thallium mercury chloride TlHgCl$_{3}$ (Pnma), (100) face, film thickness 9.1 Å by HSE06 → electron affinity (EA) 3.50 eV
titanium gallium oxide Ti$_{3}$Ga$_{2}$O (P4$_{1}$32), lead on the gallium site (PbGa), site fraction 1/8 by OFR2 (remark: doubtful: it includes the strain energy of another functional's geometry) → ΔE$_{sub}$ 2.13 eV
sodium aluminum selenide NaAlSe$_{2}$ (C2/m) by PET-MAD-S 1.6 (machine-learned potential) → formation energy -1.21 eV/atom
Pt2Cu3 (P42/m), (110) surface, 8.2 Å film by LDA (VWN) → density of states within about 0.2 eV of the Fermi energy 0.642 states/eV per atom
Zr3CuAl3Si2 (P-62m), (10-10) surface, 11.6 Å film by r2SCAN → mean nearest-neighbour distance 2.571 Å, slab thickness between the outermost nuclei 10.11 Å, minimum atomic pair distance r$_{min}$ 2.467 Å
CaLaZn intermetallic (I4mm), (100) face, film thickness 7.2 Å by r2SCAN+SOC → workfunction 2.87 eV
calcium iridium gallium germanide Ca$_{2}$Ir$_{2}$GaGe (P4mm) by MACE-MPA-0 (machine-learned potential) → G$_{Hill}$ 35.95 GPa, VRH Young's modulus 90.97 GPa, single-crystal elastic constant C11 133.8 GPa, single-crystal elastic constant C12 44.30 GPa, single-crystal elastic constant C13 41.12 GPa, single-crystal elastic constant C33 79.62 GPa
Co$_{2}$PtNiAl$_{2}$ intermetallic (P4mm), (110) face, film thickness 3.9 Å by PBEsol+SOC → magnetic moment 0.44 μ_B/atom
BaRh2Sb (R-3m) by r2SCAN → density of states within about 0.2 eV of the Fermi energy 0.403 states/eV per atom, average v$_{F}$ 4.307 10⁵ m/s
potassium iridium sulfide KIrS$_{2}$ (R3m) by optB86b-vdW → electron band mass 0.42 m_e
niobium iron sulfide Nb$_{8}$FeS$_{9}$ (R3m), two solute atoms far from each other by PBEsol+DMFT → largest long-lived d-shell local moment in the paramagnetic state 2.535 μB, maximum instantaneous local moment of a d shell 2.730 μB
VSn2 (P6422), (0001) surface, 9.7 Å film by HSEsol (remark: doubtful: it includes the strain energy of another functional's geometry) → specific surface energy 0.60 J/m^2
iridium platinum sulfide IrPt$_{2}$S$_{6}$ (C2/m), free-standing 2D crystal, 2 ML by rev-vdW-DF2 → density of states within about 0.2 eV of the Fermi energy 0.462 states/eV per atom
YRhPt intermetallic (C2/m) by LDA → density of states within about 0.4 eV of the Fermi energy 0.759 states/eV per atom
FeCoPt$_{2}$ intermetallic (Cm), (010) face, film thickness 8.0 Å by PBEsol → theoretical band-gap energy 0.00 eV
Na$_{4}$MgSi$_{2}$Se$_{6}$ (C2) by HSE06 → mean nearest-neighbour (NN) distance of silicon for a coordination number of 4 2.286 Å
Cd$_{3}$AsI$_{3}$ (Pm), tin on the arsenic site (SnAs), site fraction 1/4 by mTASK → net spin magnetic moment per cell 0.988 μB, largest atomic spin magnetic moment 0.257 μB
PtPdZn$_{4}$ intermetallic (C2/m) by PET-MAD-S 1.6 (machine-learned potential) (remark: without LO-TO splitting) → highest Γ-point phonon frequency 207 cm^-1
PdBaGeSi2 (I4mm) by rev-vdW-DF2 → formation energy -0.48 eV/atom
PbSn$_{3}$TeSe$_{3}$ (Amm2) by PBEsol (remark: doubtful: differences from other cells or methods may come from unequal k-meshes, smearings or other settings) → G$_{Hill}$ 25.42 GPa, VRH Young's modulus 63.93 GPa, maximum phonon frequency at Γ (simulation cell) 137.9 cm^-1
La3CoGa3Ge2 (P-62m), (10-10) surface, 12.4 Å film by PBEsol+DMFT → largest long-lived d-shell local moment in the paramagnetic state 0.279 μB, maximum instantaneous local moment of a d shell 1.447 μB, ratio of the quasiparticle effective mass to the band mass 1.215
stannite Cu2ZnGeS4 (I-42m), Sc substituting for Cu, 1 in 8 by PET-OMat-S (machine-learned potential) → ΔE$_{sub}$ -1.30 eV
Ga2Al2PSb3 (Cm) by PET-MAD-S 1.6 (machine-learned potential) → atomic volume 26.7 Å³ per atom
body-centered cubic Au, substitutional nickel atom (NiAu), 1.85% Ni-doped by PBEsol → density of states within about 0.4 eV of the Fermi energy 0.305 states/eV per atom
ordered Si$_{0.5}$Ge$_{0.25}$Sn$_{0.25}$ (P1) by HSE06 → theoretical width of the largest electronic gap close to E$_{F}$ 0.340 eV, theoretical highest occupied to lowest unoccupied eigenvalue gap 0.340 eV
InSnVBr6 (P312), Cl substituting for Br, 1 in 18 by HLE17 → net spin magnetic moment per cell 6 μB, largest atomic spin magnetic moment 2.556 μB
K2SCl6 (C2/m) by HSE06 → theoretical minimum direct energy gap 3.159 eV
(110)-oriented ordered Ba$_{0.5}$Sr$_{0.25}$Ca$_{0.25}$ surface (P4mm), film thickness 16.9 Å by r2SCAN+D3(BJ)-ATM+SOC (remark: doubtful: it includes the strain energy of another functional's geometry) → specific surface energy 0.42 J/m^2
NiAs-type MgTe (P6$_{3}$/mmc), tin on the tellurium site (SnTe), site fraction 1/36 by r2SCAN+rVV10 (remark: doubtful: it includes the strain energy of another functional's geometry) → ΔE$_{sub}$ 3.54 eV
Zr$_{2}$CoGa intermetallic (P2$_{1}$/m), niobium on the zirconium site (NbZr) (16-fold site), site fraction 1/16 by r2SCAN (remark: doubtful: it includes the strain energy of another functional's geometry) → ΔE$_{sub}$ 0.63 eV
(11$\bar{2}$0)-oriented Ac$_{2}$S$_{2}$Te surface (P$\bar{3}$m1), film thickness 9.7 Å by r2SCAN → IP 4.55 eV
Ba$_{2}$Au$_{5}$SbAs$_{2}$ (P$\bar{4}$m2) by PBEsol (remark: doubtful) → density of states within about 0.4 eV of the Fermi energy 0.328 states/eV per atom